DFT results

Calculations on Sr3LaAlNb4SiO14 [P21] with DFT-r2SCAN yield a signed distance to the hull of all other phases (positive above) of 26 meV atom⁻¹.
With DFT-r2SCAN, we obtain for a (100)-oriented Cu12Sb3AsS16 surface [Amm2, No. 38] a surface energy σ of 0.33 J m⁻².
Calculations on CuMg30GaV16O72 [P3] with DFT-r2SCAN yield a ρ of 3.96 g/cm³, a signed distance to the hull of all other phases (positive above) of 78 meV atom⁻¹ and an atomization energy per atom of 5.54 eV/atom.
With DFT-HSE06, we obtain for Re3TcGa2Al2Si4 [P4mm, No. 99] a theoretical E_gap of 0.91 eV.
Calculations on SrFeGe2 [P21/m] with DFT-r2SCAN yield a shear modulus G of 41 GPa and an elastic modulus of 102 GPa.
With DFT-r2SCAN, we obtain for TlLu7Ge4O20 [P-1, No. 2] an E_f of -2.89 eV/atom.
With DFT-r2SCAN, we obtain for a (100)-oriented TlCaB5O10 surface [P21/c, No. 14] a surface energy σ of 0.85 J m⁻².
With DFT-r2SCAN, we obtain for a (100)-oriented Hf3Pt2CuIn2Sb surface [I-4m2, No. 119] a surface energy σ of 1.83 J m⁻².